First-principles data

Q: What does PBE0-D3(BJ) on r²SCAN+rVV10 geometries give for the reaction Si-N + HF → Si-F + H-N of one molecule with one Si-N bond in Si36N22C28H54 model of a-SiCN:H at 39 at% H (at one 1.76 Å bond picked for a low transition state, with the attacked Si bonded to 1 H, 1 N and 2 C, and the leaving N to 3 Si at angles of 106° and 117° to the bond) (remark: not checked against measurements; the glass is a bond-switching model)?
A: The insertion energy of the intact molecule from the gas phase to a site beside the bond in the empty glass is -0.38 eV.